Calculated properties

| Compound | Case | Functional | Remark | O 1s core-electron binding energy (CEBE) from the adsorbate-free substrate's vacuum level on a scale anchored to one measured line [eV] | O 1s binding energy shift relative to the substrate peak [eV] | Initial-state contribution to the O 1s core-level shift relative to the substrate peak [eV] | Core-hole screening contribution to the O 1s BE shift relative to the substrate signal [eV] |
|---|---|---|---|---|---|---|---|
| α-cristobalite SiO2(101) with 4.9 single silanols per nm² | surface O atom (bonded to H and Si, and to Hf of the adsorbate; level with the adsorbate-free surface's top heavy atom) beside the adsorbed product of the step Hf-O-H* + LaCp3 → Hf-O-La(C5H5)2* + CpH (earlier: HfCl4 binds at O-H and loses Cl as HCl, then H2O replaces the grafted group's Cl with OH, releasing HCl (three times)), coverage 0.61 per nm² | r2SCAN ΔSCF on r2SCAN+rVV10 geometries | its lab check passed, but had no case like this; the product may have lower forms | 539.66 | 1.69 | 1.53 | 0.16 |